1. amorphous SiO2 with 4.1 OH per nm², reaction O-H* + Ru(cymene)(chd) → O-Ru(chd)(cymene·H)* (Ru(cymene)(chd) = (1,3-cyclohexadiene)(p-cymene)ruthenium), 1.45 nm² cell, gas at 10 Pa: transition-state theory on optB88-vdW//r2SCAN+rVV10 (remark: r2SCAN+rVV10 missed its lab check on sticking probabilities; a lower path may exist; one patch of a glass that a learned potential made; the adsorbed and transition states count from slightly different forms of the surface; the product can fall back, so it assumes a further step that takes 1 s; the reference surface relaxed to a lower form; the slab has a lower form; with estimated vibrations) base-10 logarithm of the per-site net rate in s⁻¹ at 150 °C, assuming no competing reactions -5.0, base-10 logarithm of the per-site net rate in s⁻¹ at 250 °C, assuming no competing reactions -5.4, base-10 logarithm of the per-site net rate in s⁻¹ at 350 °C, assuming no competing reactions -7.1, base-10 logarithm of the per-site net rate in s⁻¹ at 450 °C, assuming no competing reactions -8.4